Computed values

r²SCAN run on Cr2Ge (I4/mmm) finished: volume per atom = 15.0 Å3/atom
r2SCAN+U run on Mn2GeO5 (C2/c) finished: max. atomic moment = 3.34 Bohr magnetons, saturation magnetization = 0.00 T, min(E_non-FM) − EFM = -30 meV per magnetic atom